Simulation summary

SnGaCr₂V₂C₂ (space group P3m1), m/n superlattice, m = 1, n = 1 by r2SCAN -> net magnetization 0.59 Bohr magnetons per atom
SnCuNiCo (space group Amm2), m/n superlattice, m = 1, n = 1 by PET-OMat-S (machine-learned potential) -> cell volume per atom 13.2 Å3/atom